Computed values

We ran DFT-HSE06 on interstitial-type O defect near the interface of an orthorhombic Hf₀.₅Zr₀.₅O₂(100) layer on non-crystalline SiO₂ (3.0 Å into the orthorhombic Hf0.5Zr0.5O2 from interface 2, bonded to 1 Hf + 2 Zr at charge +1, bonded to 1 Hf + 2 Zr at charge -2) (remark: one site in one model; shallow levels aren't counted; includes a wider rearrangement of the stack; the defect moves or rebonds away from this site; its depth differs with its charge) and found that its stable charge with the Fermi level at the VBM of orthorhombic Hf0.5Zr0.5O2 is 1 e and its stable charge with the Fermi level at the CBM of orthorhombic Hf0.5Zr0.5O2 is -2 e.